Computed values

[r2SCAN+rVV10] rhombohedral nickel hexathiohypodiphosphate (NiPS3) [#148]: mean Bader basin volume (Ni) = 10.5 Å³, mean Bader basin volume (P) = 11.2 Å³, mean Bader basin volume (S) = 23.6 Å³
[r2SCAN+rVV10 shifted to the HSE06 gap] hexagonal TlScTe2 [#194]: calculated onset above band gap = 1.35 eV, onset of direct absorption at 10 per μm = 2.20 eV, direct absorption at 589 nm = 3.4 per μm, efficiency of an ideal solar cell 0.5 μm thick by direct absorption = 4.2 %
[HSE06 hybrid DFT] monoclinic LaY2In3Te6 [#12]: calculated band gap = 0.35 eV
[r2SCAN+rVV10] monoclinic C12H12CoN4O4 [#15] (remark: elastically unstable): density = 1.78 g/cm³
[r2SCAN+U] triclinic Li2PaPuCl8 [#2]: spin polarisation of current = 100 %
[r2SCAN meta-GGA] Gd5O4(SeO3)2Br3 [C2/m]: electrons per atom (filled shells, Br 4p) = 5.5, band centre from the valence band top (filled shells, Br 4p) = -0.93 eV, electrons per atom (filled shells, O 2p) = 4.8, band centre from the valence band top (filled shells, O 2p) = -2.55 eV
[r2SCAN+U shifted to the HSE06 gap] monoclinic CuNiF4 [#7]: refractive index at long wavelengths = 1.55, electronic permittivity = 2.42, refractive index at 589 nm = 1.57, birefringence at long wavelengths = 0.040, birefringence at 589 nm = 0.043, Abbe number = 52
[r2SCAN meta-GGA] tetragonal Pd5GeSb [#123]: electrons per atom (filled shells, Sb 5s) = 1.6, band centre from the Fermi level (filled shells, Sb 5s) = -10.13 eV, electrons per atom (filled shells, Sb 5p) = 3.2, band centre from the Fermi level (filled shells, Sb 5p) = -4.71 eV
[r2SCAN meta-GGA] tetragonal MgRhCu2 [#123]: energy of formation = -0.19 eV per atom
[r2SCAN+rVV10] rhombohedral Ag2OsBr6 [#148]: field gradient Vzz (Ag) = 3.14 ×10²¹ V/m², field gradient's asymmetry (Ag) = 0.22, field gradient Vzz (Br) = 30.5 ×10²¹ V/m², field gradient's asymmetry (Br) = 0.33, quadrupole coupling size (Br) = 227 MHz, highest NQR line (Br) = 116 MHz
[r2SCAN meta-GGA] orthorhombic Ca2Pd3Si5 [#72] (remark: metallic, and in good metals electrons carry most of the heat): bulk over shear modulus = 2.52, longitudinal sound speed = 5.77 km/s, transverse sound speed = 2.94 km/s, mean sound speed = 3.29 km/s, Debye temperature = 380 K, minimum lattice thermal conductivity = 0.97 W/(m K)
[r2SCAN shifted to the HSE06 gap] rhombohedral Cs2Ca(CO3)2 [#166]: refractive index at 589 nm (across c) = 1.70, refractive index at 589 nm (along c) = 1.55